Simulation summary

Calculations on Pb<sub>2</sub>O<sub>3</sub> (lead sesquioxide) (P2<sub>1</sub>/c) with r2SCAN+rVV10, from the elastic constants yield a longitudinal sound speed of a polycrystal of 3.71 km/s, a shear sound speed of a polycrystal of 1.97 km/s and a Debye temperature from the elastic constants of 262 K. Calculations on Pt<sub>4</sub>CoCu<sub>4</sub>La<sub>16</sub>Ba<sub>7</sub>O<sub>40</sub> (P1) with r2SCAN+U, from the elastic constants yield a longitudinal sound speed of a polycrystal of 4.99 km/s, a shear sound speed of a polycrystal of 2.60 km/s and a Debye temperature from the elastic constants of 345 K. With r2SCAN, from the elastic constants, we obtain for BaCa7F16 (Fm-3m) a longitudinal sound speed of a polycrystal of 6.20 km/s, a shear sound speed of a polycrystal of 3.31 km/s and a Debye temperature from the elastic constants of 452 K. Calculations on CdGaSbTe (Pmn21) with r2SCAN+rVV10, from the elastic constants yield a longitudinal sound speed of a polycrystal of 3.67 km/s, a shear sound speed of a polycrystal of 1.95 km/s and a Debye temperature from the elastic constants of 204 K. Calculations on VCa<sub>2</sub>N<sub>3</sub> (C2/c) with r2SCAN, from the elastic constants yield a longitudinal sound speed of a polycrystal of 7.18 km/s, a shear sound speed of a polycrystal of 4.01 km/s and a Debye temperature from the elastic constants of 547 K. Calculations on Al4SbAs3 (P-43m) with r2SCAN+rVV10, from the elastic constants yield a longitudinal sound speed of a polycrystal of 5.68 km/s, a shear sound speed of a polycrystal of 3.23 km/s and a Debye temperature from the elastic constants of 367 K. With r2SCAN, from the elastic constants, we obtain for cubic niobium carbide a longitudinal sound speed of a polycrystal of 8.79 km/s, a shear sound speed of a polycrystal of 5.27 km/s and a Debye temperature from the elastic constants of 771 K. Experiment gives it a Debye temperature of 742 K (from elastic constants, per gram-atom basis, average or preferred value). With r2SCAN+rVV10, from the elastic constants, we obtain for ordered Mg<sub>0.5</sub>Hg<sub>0.5</sub>O (R-3m) a longitudinal sound speed of a polycrystal of 4.27 km/s, a shear sound speed of a polycrystal of 1.82 km/s and a Debye temperature from the elastic constants of 158 K.